First-principles data

formula	space group	functional	formation enthalpy [eV/atom]
rhombohedral Sr2Mg2Cu3Zn12	#166	r2SCAN	-0.20